Within r2SCAN meta-GGA, low-temperature Ru2Ge3 is found to have a static dielectric constant of 74.1. orthorhombic Mg2MnO4 (Cmmm) (at T = 600 K) was studied in r2SCAN+U, where its median speed (heat carriers along the best direction) equals 4.1 km/s and its median lifetime (heat carriers along the best direction) equals 1.9 ps. Within HSE06 + SOC, electrons in SrCaTi2O6 (Pmc21) is found to have a highest power factor over relaxation time (with a coefficient of at least 100 microvolt per K, 300 K) of 24 ×10¹⁰ W/(m K² s). Holes in anti-Ruddlesden–Popper Ca4As2O was studied in HSE06 + SOC, where its highest power factor over relaxation time (with a coefficient of at least 100 microvolt per K, 600 K) equals 16 ×10¹⁰ W/(m K² s). monoclinic Ni4GeSi3 (P21/m) (at T = 300 K) was studied in r2SCAN meta-GGA, where its frequency below which heat is carried (50%) equals 73 cm-1 and its frequency below which heat is carried (90%) equals 147 cm-1. Holes in Sr-åkermanite (Sr2MgSi2O7) (P-421m) was studied in HSE06 + SOC, where its Seebeck coefficient at 600 K (doping 1e+18 per cm³) equals 818 μV/K, its Seebeck coefficient at 600 K (doping 1e+19 per cm³) equals 620 μV/K, its Seebeck coefficient at 600 K (doping 1e+20 per cm³) equals 422 μV/K and its Seebeck coefficient at 600 K (doping 1e+21 per cm³) equals 223 μV/K. Within r2SCAN meta-GGA, cubic TiV3N4 (Pm-3m) is found to have a nearest neighbours (Ti–N) of 2.09 Å and a nearest neighbours (V–N) of 2.09 Å. Within r2SCAN meta-GGA, tetragonal Hf3Ni4Bi2Sb2 (I-42m) is found to have a largest shear thickness coupling k2 of 0.0 %, a largest clamped film e31f of 0.07 C/m² and a largest harvesting figure of 0.02 GPa. aragonite-type PrBO3 (at T = 300 K) was studied in r2SCAN meta-GGA, where its lattice thermal conductivity within one 100 nm grain (a) equals 2.9 W/(m K), its lattice thermal conductivity within one 100 nm grain (b) equals 3.4 W/(m K) and its lattice thermal conductivity within one 100 nm grain (c) equals 3.3 W/(m K). Within r2SCAN meta-GGA, B2 PdCu is found to have a mean on site force constant (Pd) of 137 N/m and a mean on site force constant (Cu) of 118 N/m. monoclinic ZrTeSeS (P21/m) (at T = 300 K) was studied in r2SCAN+rVV10, where its median speed (heat carriers along the worst direction) equals 1.5 km/s and its median lifetime (heat carriers along the worst direction) equals 78 ps. triclinic RbHSeO4 (P1) was studied in r2SCAN meta-GGA (remark: signs depend on the cell's orientation), where its piezoelectric stress coefficient (e11) equals 0.16 C/m², its piezoelectric stress coefficient (e12) equals 0.01 C/m², its piezoelectric stress coefficient (e13) equals 0.04 C/m², its piezoelectric stress coefficient (e14) equals -0.04 C/m², its piezoelectric stress coefficient (e15) equals 0.04 C/m² and its piezoelectric stress coefficient (e16) equals 0.05 C/m². Within r2SCAN meta-GGA, tetragonal Ba3BN3 (P4/mmm) (remark: has imaginary modes) is found to have a most imaginary phonon frequency of -129 cm-1, a highest phonon frequency of 1706 cm-1 and a highest longitudinal phonon frequency at gamma of 1704 cm-1. monoclinic Sr2Bi2O2Te3 (C2/m) (at T = 600 K) was studied in r2SCAN+rVV10, where its median speed (heat carriers along the best direction) equals 1.2 km/s and its median lifetime (heat carriers along the best direction) equals 3.2 ps. pyrochlore Sm2Sn2O7 (at T = 600 K) was studied in r2SCAN meta-GGA, where its frequency below which heat is carried in 100 nm grains (50%) equals 56 cm-1 and its frequency below which heat is carried in 100 nm grains (90%) equals 255 cm-1. monoclinic Ti3SnO7 (P21/m) was studied in r2SCAN meta-GGA, where its mean electronic permittivity equals 6.27.